DFT results

Crystal & Case & Method & Remark & r(Sc···C) of the scissile bond in the transition structure [angstrom] & r(C···H) of the newly forming bond in the transition structure [angstrom] & Magnitude of the TS imaginary frequency with the slab atoms held fixed [cm⁻¹] & net Bader charge on the adsorbate in the activated complex [e] & E_ZPE(TS) − E_ZPE(IS) [eV] \\
\hline
reaction Sc(MeCp)2* + H* → Sc(MeCp)* + MeCpH* on Sc/Si-terminated ScSi(010) (axes c < a < b) & MeCpH: 1-methylcyclopentadiene & rev-vdW-DF2 & the saddle is only one stage's, and another may be higher; DFT didn't follow the whole path & 2.44 & 1.47 & 900 & -0.91 & -0.07 \\